Computed values

Ga-Zn-O in the amorphous phase (Ga:Zn at. ratio 1:1), Zn atom (bonded to 4 O; 3.32 Å from the defect) at an O vacancy holding one H (charge -1; as H on metal; the missing O was bonded to 2 Ga and 1 Zn; nearest metals Ga at 1.9 Å, Zn at 1.9 Å, Ga at 2.4 Å, Zn at 3.2 Å and Ga at 3.3 Å); DFT-r2SCAN (remark: not checked against measurements; a learned potential made the glass; metals trap two of the electrons, and in HSE06 such forms are almost never as stable as charge +1; without the cell's charged background, about 0.2 eV higher per unit of positive charge; with the core hole its sign may differ); initial-state ΔBE(Zn 1s) vs. the Zn mean in the defect-free film -0.13 eV; initial-state Zn 1s core-level shift (CLS) from the same atom's binding energy in the pristine structure 0.05 eV